Calculated properties

N on Si's site with added H near the interface of pseudomorphic Si0.5Ge0.5 on Si(001), distance from interface 1 into the Si: 3.1 Å / DFT (r2SCAN) (remark: one site in one model; shallow levels aren't counted) / stable charge across the gap of Si0.5Ge0.5: 0.00 e